{"compound": "B2NP", "space_group": "P3m1", "method": "optB88-vdW", "lowest optical phonon at the zone centre (negative if imaginary) [cm⁻¹]": 270.5}